Compound	Symmetry	System	Method	Remark	Result
rhodium aluminide (RhAl)	Pm-3m	P_i migration	RPBE on rescaled r2SCAN geometries	not checked against measurements; the small cell strains the interstitial, raising its energy; the small cell strains the saddle, raising its energy	migration barrier for diffusion in three dimensions (without zero-point energy) 0.55 eV; migration barrier for diffusion in three dimensions (with zero-point energy from r2SCAN) 0.53 eV
aluminum (Al)	Fm-3m	P_i migration	r2SCAN+rVV10 on rescaled r2SCAN geometries	not checked against measurements; the barrier differs much at the rougher settings that chose the path	migration barrier for diffusion in three dimensions (without zero-point energy) 0.23 eV; migration barrier for diffusion in three dimensions (with zero-point energy from r2SCAN) 0.22 eV
titanium diboride (TiB2)	P6/mmm	N_i migration	RPBE on rescaled r2SCAN geometries	not checked against measurements; one hop wasn't confirmed by a DFT saddle, so a barrier may be higher; reaching this path from the most stable site may cost more	migration barrier for diffusion in three dimensions (without zero-point energy) 0.38 eV; migration barrier for diffusion in three dimensions (with zero-point energy from r2SCAN) 0.35 eV
trimolybdenum silicide (Mo3Si)	Pm-3n	Ar_i migration	PBEsol on rescaled r2SCAN geometries	not checked against measurements; the small cell strains the interstitial, raising its energy	migration barrier for diffusion in three dimensions (without zero-point energy) 0.42 eV; migration barrier for diffusion in three dimensions (with zero-point energy from r2SCAN) 0.40 eV
Zr	P63/mmc	C migration by the interstitial mechanism	r2SCAN meta-GGA	this method missed its lab check on diffusivities	migration barrier for diffusion in three dimensions (without zero-point energy) 2.40 eV; migration barrier for diffusion in three dimensions (with zero-point energy) 2.37 eV
Ti3SiC2	P63/mmc	O migration by the interstitial mechanism, at rest O takes a site of C and pushes that atom out	PBEsol on rescaled r2SCAN geometries	not checked against measurements; the lowest interstitial has a host atom off its site, which may take a high barrier to reach; reaching this path from the most stable site may cost more	migration barrier for diffusion in three dimensions (without zero-point energy) 5.09 eV; migration barrier for diffusion in three dimensions (with zero-point energy from r2SCAN) 5.10 eV
Ta2AlC	P63/mmc	F_i migration	RPBE on rescaled r2SCAN geometries	not checked against measurements	migration barrier for diffusion in three dimensions (without zero-point energy) 7.75 eV; migration barrier for diffusion in three dimensions (with zero-point energy from r2SCAN) 7.78 eV
vanadium aluminum carbide (V2AlC)	P63/mmc	O_i migration	r2SCAN meta-GGA	not checked against measurements	migration barrier for diffusion in three dimensions (without zero-point energy) 5.62 eV; migration barrier for diffusion in three dimensions (with zero-point energy) 5.61 eV